Calculated properties

| Compound | Case | Theory | Remark | Arrhenius desorption activation energy of the intact molecule at 250 °C [eV] | log10 of the rate coefficient for molecular desorption in s⁻¹ at 150 °C | log10 of the rate coefficient for molecular desorption in s⁻¹ at 250 °C | log10 of the rate coefficient for molecular desorption in s⁻¹ at 350 °C | log10 of the rate coefficient for molecular desorption in s⁻¹ at 450 °C |
|---|---|---|---|---|---|---|---|---|
| a-SiO$_2$ slab with 4.1 surface OH per nm² | pentanenitrile adsorbed, surface cell area 1.45 nm² | transition-state theory on optB88-vdW//r²SCAN+rVV10 | not checked against measurements; one patch of a glass that a learned potential made; the slab has a lower form | 1.35 | 2.1 | 5.2 | 7.3 | 8.7 |